monoclinic CaNb₂O₃(PO₄)₂ (C2/c)
functional: DFT-r2SCAN
isochoric specific heat at 298 K: 0.586 J/(g K)

orthorhombic Bi₂SiO₅ (Cmc2₁)
functional: DFT-r2SCAN
isochoric specific heat at 298 K: 0.286 J/(g K)

monoclinic C₁₄H₁₄MnN₂O₅S₂ (C2/c)
functional: r2SCAN+rVV10
isochoric specific heat at 298 K: 0.960 J/(g K)

rhombohedral CaPd(CO₃)₂ (R3̄)
functional: DFT-r2SCAN
isochoric specific heat at 298 K: 0.593 J/(g K)

ZrF4 (P-1)
functional: DFT-r2SCAN
isochoric specific heat at 298 K: 0.611 J/(g K)

orthorhombic Cu₂MgSiSe₄ (Pmn2₁)
functional: DFT-r2SCAN
isochoric specific heat at 298 K: 0.372 J/(g K)

monoclinic YSb₃S₆ (P2₁/m)
functional: r2SCAN+rVV10
isochoric specific heat at 298 K: 0.357 J/(g K)

CaFe2O4 (Cmcm)
functional: r2SCAN+U
isochoric specific heat at 298 K: 0.641 J/(g K)